Simulation summary

ωB97M-V//ωB97X-D3(BJ) predicts that gaseous SiCl2(PMe3) (name: dichloro(trimethylphosphine)silicon) has a Si 3p share of the extra electron's orbital in the fragmented anion of 84 %, a Cl 3p share of the extra electron's orbital in the fragmented anion of 13 % and a root-mean-square radius of the extra electron's orbital in the fragmented anion of 2.0 Å.